DFT results

crystal  space group  case  method  result
TaTiRu₃Co₃  P4mm, no. 99  ε_biax = -1% in the (001) plane  DFT (r2SCAN)  strain normal to the (001) plane 1.213 %
Pb7S4Se3  R-3m  R-3m order with 43% unlike pairs  PET-OMat-S (machine-learned potential)  energy of formation -0.56 eV per atom
Be₂Hf₂AlSb  P6̄m2, no. 187  ε_biax = +1.6% in the (0001) plane  PET-OMAD-S (machine-learned potential)  energy relative to the unstrained cell 2.495 meV/atom; mean in-plane stress, positive in tension 1.641 GPa
2H-gallium arsenide  -  ε_biax = -1% in the (101̄0) plane  GFN1-xTB (tight binding)  lowest optical phonon at the zone centre (negative if imaginary) 44.93 cm⁻¹
LaNiGa₂  Cmmm, no. 65  -  DFT-PBEsol  density of states within about 0.2 eV of the Fermi level 0.727 states/eV per atom
Ga₆P₅As  Cm, no. 8  -  HSE06@PBE  calculated band gap 1.28 eV
CuFe  P6̄m2, no. 187  ε_biax = -1% in the (101̄0) plane  EAM (force field)  volume 11.8 Å³ per atom
Os₂GaP  P2₁, no. 4  -  DFT-PBE  volume 14.5 Å³ per atom
HfSSe  -  sheet, -0.5% biaxial strain in its plane  DFT-PBEsol  lowest optical phonon at the zone centre (negative if imaginary) 107.1 cm⁻¹
Sc₂GaAlO₆  Cm, no. 8  uniaxial strain ∥ [010]: -2%  DFT-PBEsol  volume 10.8 Å³ per atom
VRu₂TaO₈  Cmm2, no. 35  -  DFT (r2SCAN)  volume 10.6 Å³ per atom
WNi₂Cu  Fm3̄m, no. 225  -  DFT-PBEsol  energy of formation 0.10 eV per atom